## the reaction NH3* + O* → NH2* + OH* on Mo(111)
harmonic transition-state theory on optB88-vdW//rev-vdW-DF2 results
remark: the same calculation in rev-vdW-DF2 missed its lab check on barriers
base-10 logarithm of the per-site forward rate constant in s⁻¹ at 200 °C and unit coverages: 10.5
base-10 logarithm of the per-site forward rate constant in s⁻¹ at 300 °C and unit coverages: 10.8
base-10 logarithm of the per-site forward rate constant in s⁻¹ at 400 °C and unit coverages: 10.9
log10 of the reverse rate constant in s⁻¹ at 300 °C, per site at unit coverages: 10.2

## the reaction cyclo[CH(O)CHCHCHCHCH]* → C6H6* + O* on Ru(0001)
harmonic transition-state theory on RPBE//rev-vdW-DF2 results
log₁₀ of the forward rate constant k_f (s⁻¹) at 200 °C: 7.3
log₁₀ of the forward rate constant k_f (s⁻¹) at 300 °C: 8.3
log₁₀ of the forward rate constant k_f (s⁻¹) at 400 °C: 9.0
log10 of the reverse rate constant in s⁻¹ at 300 °C, per site at unit coverages: -3.7